Computed values

| Compound | Space group | Case | experiment | Theory | Remark | Result |
|---|---|---|---|---|---|---|
| Cu2MgS3SeSi | Cm, monoclinic | - | - | r2SCAN+rVV10 with independent particles and HSE06's gap, at 589 nm | - | birefringence at 589 nm, if that lies below the direct gap 0.101; refractive index at 589 nm, if that lies below the direct gap 2.59 |
| AlN | F-43m | - | AlN (P63mc): formation enthalpy -318 kJ/mol (298.15 K) | HSE06 | - | formation energy -1.49 eV/atom |
| B2 CoFe | Pm-3m, cubic | - | - | r2SCAN+rVV10, for the best-conducting or the mean polarisation | above a zero of ε1 at 2.13 eV that is too damped to count | energy of the lowest plasmon for the best-conducting or the mean polarisation 8.91 eV |
| Ni3Si2Y | P6/mmm, hexagonal | (10-11) surface plane | - | r²SCAN | - | surface energy 1.87 J/m2 |
| SrAg2GeSe4 | I222 | (010) surface | - | r2SCAN+rVV10 | - | ionization potential 5.31 eV |
| LiNiBe4 | F-43m | - | - | anisotropic Eliashberg theory in PBEsol | - | superconducting temperature by anisotropic Eliashberg theory 3.0 K |
| GeHLa | Cmcm, orthorhombic | - | - | HSE06 | - | calculated band gap 0.00 eV |
| AlNOZn | Pmc2_1, orthorhombic | - | - | HSE06 | - | calculated least direct gap 3.86 eV; density 4.59 g/cm³; energy above competing phases 9 meV/atom |
| BaO3Sr2 | P-3m1, trigonal | - | - | HSE06 | - | calculated least direct gap 4.15 eV; calculated band gap with spin-orbit coupling 4.10 eV |
| Ag2AlBS4 | I-4 | (110) surface | - | r2SCAN+rVV10 | - | surface energy 0.86 J/m2 |
| Re2Sc | Fd-3m, cubic | - | - | Ziman's formula (on r2SCAN's electron-phonon coupling, with PBEsol's spin-orbit correction) | - | rise of the phonon-limited resistivity with temperature at 300 K in r2SCAN, with any correction for spin-orbit coupling 0.361 % per K |
| FeSi-type GeRu | - | (100) surface plane | - | PBEsol | - | work function 4.67 eV |